TlNbOF4 (space group C2) by DFT (r2SCAN) => volume per atom 20.6 A^3/atom
RuSn intermetallic (space group No. 65) by DFT (PBEsol) => volume per atom 19.3 A^3/atom
gadolinium bismuth oxide (GdBiO4) (space group No. 14) by DFT (r2SCAN) => volume per atom 13.8 A^3/atom
Ti4Cu3Ag3 intermetallic (space group No. 38) by hybrid DFT (HSE06) (remark: not the ground state) => volume per atom 15.7 A^3/atom
FeLaSrBaO6 (space group No. 216) by DFT (r2SCAN) (remark: not the ground state) => volume per atom 14.5 A^3/atom
HfFeGa5 intermetallic (space group No. 123) by PET-OMat-S (machine-learned potential) => volume per atom 16.2 A^3/atom
TiTaNbMo5 intermetallic (space group No. 71) by DFT (PBEsol) => volume per atom 15.8 A^3/atom
In3GaPAs3 (space group P3m1) by hybrid DFT (HSE06) => volume per atom 26.4 A^3/atom